First-principles data

We ran hybrid DFT (HSE06) on Zr$_{3}$MoN$_{5}$ [P-1, triclinic] and found that its atomic volume is 11.5 Å³ per atom.